Calculated properties

formula, space group, case, functional, result
Cd2MnPN4, Fmm2, -, DFT-PBEsol, density 6.224 g/cm³; mean distance to the nearest neighbour 1.840 Å; lattice constant a 6.411 Å; lattice constant b 6.411 Å; lattice constant c 9.524 Å; mean distance from the Cd site to its 4 nearest neighbours 2.213 Å
rhombohedral KNbO3, R3m, "-4.5% biaxial strain in the (11-20) plane, other dimensions held", DFT (LDA), "energy relative to the unstrained cell 80.38 meV/atom; mean in-plane stress, positive in tension -25.05 GPa"
cubic Hf3Sn, "Pm-3n, no. 223", with the lattice vectors of Ta3Sn, DFT-HSE06, density of states within about 0.2 eV of the Fermi level 0.808 states/eV per atom
rhombohedral Cd4Mg3S2Se5, "R3m, no. 160", -, DFT-r2SCAN, volume 21 Å³/atom
triclinic Zn2HgSe3, "P1, no. 1", -, DFT-PBEsol, hole mass (harmonic mean over directions) 0.471 m_e
orthorhombic Y2GaAl4Si, "Amm2, no. 38", -, DFT-r2SCAN, longest distance from Al to its first shell of neighbours 3.400 Å
cubic LaGa, "Pm-3m, no. 221", -, HSEsol, volume 26 Å³/atom
full-Heusler CrCo2Ge, -, (110) plane strained biaxially by -4.5%, MS2, volume 11 Å³/atom